DFT results

formula, case, theory, remark, per-cell infrared absorption intensity for light polarized normal to the surface [km/mol]
2×1-reconstructed (100) face of silicon with one hydrogen atom chemisorbed on every dimer atom, "band of the rock of CH3 bonded to C (mixed with the symmetric Mo-N stretch of N bonded to C and Mo; the highest in wavenumber of 5 such; one mode per cell) at the reacting site after the step Si-H* + Mo(NtBu)2(NMe2)2 → Si-Mo(NtBu)2(NMe2)* + HNMe2, cell area 1.2 nm²", rev-vdW-DF2, not checked against measurements; the product may have lower forms, 0.7
"SiO2(101) (α-cristobalite, 4.9 single silanols/nm²)", "band of the Ru-C stretch of CH bonded to two C and Ru (one mode per cell) at the reacting site before the step O-Ru(C5H5)* + H2O → O-Ru(OH)* + CpH (earlier: RuCp2 binds at O-H and loses Cp as CpH), cell area 1.6 nm²", rev-vdW-DF2, "not checked against measurements; less sure, as it couples to atoms that were held", 0.4
"β-Si3N4(0001) (NH2: 6.0 nm⁻², NH: 6.0 nm⁻²)", "band of the bend of NH bonded to two Si (the lower in wavenumber of 2 such; 2 modes per cell) at the reacting site before the step N-H* + MoF6 → N-MoF5* + HF, cell area 1.5 nm²", r²SCAN+rVV10, "not checked against measurements; other bonds also changed, which the equation doesn't show", 0.4